Simulation summary

Crystal, Case, Method, Remark, Re contribution to the conduction band minimum [%], Ec(minority spin) − Ec(majority spin) [eV]
HfS2 in space group P-3m1 doped to 6.2×10²⁰ cm⁻³ with Re on the Hf sublattice (4.17% of sites), "layered bulk crystal, periodic neutral dopants, pristine r2SCAN+rVV10 cell, no SOC", LAK on r2SCAN+rVV10 geometries, not checked against measurements, 11, -0.128
β-Ga2O3 (space group C2/m) doped with 1.6×10²¹ cm⁻³ Re (4.17% substitution on the Ga sublattice), "neutral dopants periodically arranged on Cs sites with 6-fold oxygen coordination, undoped lattice constants from r2SCAN, SOC omitted", DFT (r2SCAN), "not checked against measurements; dopant states pin the Fermi level, so the carrier count is an estimate", 3.4, 0.000